DFT-PBEsol run on Cd6Zn3HgSe2Te8 (Pm, No. 6) finished: volume = 31 Å³/atom
hybrid DFT (HSE06) run on WPt4Cu3(100) (I4/mmm, No. 139), slab thickness = 9.7 Å finished: density of states within about 0.2 eV of the Fermi level = 0.418 states/eV per atom
r2SCAN+D4 run on SbS (P-3m1, No. 164), neutral Sb vacancy (site 1 of 3), 36-atom simulation cell, Sb-rich chemical potentials (remark: doubtful: it includes the strain energy of another functional's geometry) finished: formation energy = 1.0 eV
hybrid DFT (HSE06) run on Zr2Zn3Al3 (Pmmm, No. 47), substitutional Sc on the Zr site, 1 in every 8 substituted finished: density of states within about 0.4 eV of the Fermi level = 0.238 states/eV per atom
hybrid DFT (HSE06) run on Ti4Co3IrRh4 (P2/c, No. 13) finished: density of states within about 0.4 eV of the Fermi level = 0.480 states/eV per atom
HISS+SOC run on PbVO3Cl (Pnma), (001) surface, 7.1 Å film finished: electron affinity = 4.6 eV
hybrid DFT (HSE06) run on CaPdNi3B (P6/mmm, No. 191), substitutional C on the B site, 1 in every 6 substituted finished: substitution energy = 0.9 eV
r2SCAN+rVV10 run on TaAuZn2 (Cmmm, No. 65) finished: calculated band gap = 0.0 eV
DFT-PBEsol run on NbMoCu2Al8 (P312, No. 149), neutral Mo-on-Cu antisite defect (next to 9 Al and 3 Mo), periodic cell with 36 atoms finished: density of states within about 0.4 eV of the Fermi level = 0.542 states/eV per atom
hybrid DFT (HSE06) run on Ta5Rh (P4/mmm, No. 123), substitutional Sn on the Ta site (site 2 of 3), 1 in every 20 substituted finished: density of states within about 0.4 eV of the Fermi level = 0.622 states/eV per atom
hybrid DFT (HSE06) run on KBiS2(10-10) (P-3m1, No. 164), slab thickness = 10.5 Å (remark: doubtful: it includes the strain energy of another functional's geometry) finished: surface energy = 0.3 J/m2
DFT (r2SCAN) run on L10 AuCu (P4/mmm, No. 123), substitutional Co on the Au site, 1 in every 16 substituted finished: density of states within about 0.4 eV of the Fermi level = 0.311 states/eV per atom, spin polarisation near the Fermi level = -15.56 %, net spin moment of the cell = 1.827 μB, largest spin moment on one atom = 1.945 μB
hybrid DFT (HSE06) run on WRh8, (110) film, about 11 Å thick ({100} on the underlying cubic axes), with Co for the outermost Rh (remark: doubtful: the result may owe much to the strain of another method's geometry) finished: density of states within about 0.2 eV of the Fermi level = 0.436 states/eV per atom, spin polarisation near the Fermi level = 9.65 %, largest spin moment on one atom = 2.382 μB
DFT (LDA) run on MoTe2 (P-6m2, No. 187), freestanding sheet, 1-layer slab finished: calculated band gap = 1.2 eV [experimental value: MoTe2 (phase not stated): optical gap 1.1 eV (monolayer, direct gap)]
hybrid DFT (HSE06) run on GaAl7P4As4 (Cm, No. 8), substitutional Pb on the Al site (site 3 of 7), 7.14% Pb-doped finished: calculated widest gap near the Fermi level = 1.115 eV, calculated gap between filled and empty levels = 0.000 eV
GAM run on Cd2ZnSe3 (Cmc21), (110) surface, 8.2 Å film finished: electron affinity = 4.0 eV